Calculated properties

Calculations on the aqueous oxidation of the Ge-Si bond of GeH2(SiH3)-SiH3 (a cluster model of SiGe) by HO2⁻ (2 further explicit waters, etchant at 1 mol/L, multistep oxidation) with r²SCAN-D4/SMD//B3LYP-D4 (remark: this method missed its lab check; the change with temperature is unreliable; ωB97M-V's barriers for Ge and SiGe are far above those from measured etch rates) yield a log₁₀(k_TST/s⁻¹) per bond (80 °C, [etchant] = 1 M) of 6.7. With harmonic transition-state theory on RPBE//rev-vdW-DF2, we obtain for the decomposition of surface-bound MoI2 to surface-bound MoI and iodine adatom on Mo(110) (remark: a bond is so stretched that an adsorbate may be little more than its pieces) a log10 of the forward rate constant in s⁻¹ at 200 °C of 7.9, a log10 of the forward rate constant in s⁻¹ at 300 °C of 8.6 and a log10 of the forward rate constant in s⁻¹ at 400 °C of 9.1. Calculations on gaseous GaMe2(OAc) (name: (acetato)dimethylgallium) with r²SCAN-D4//ωB97X-D3(BJ) (remark: not checked against measurements) yield a vertical ionization energy of 9.57 eV and an adiabatic ionization energy of 8.72 eV. Calculations on a C atom (bonded to 3 H and C) of intact adsorbed EtOH on clean W(110) surface (surface concentration Γ = 0.88 nm⁻²) with PBEsol ΔSCF on r²SCAN+rVV10 geometries (remark: its lab check passed, but had no case like this) yield a C 1s binding energy (referenced to the Fermi level, calibrated to one measured line) of 285.17 eV.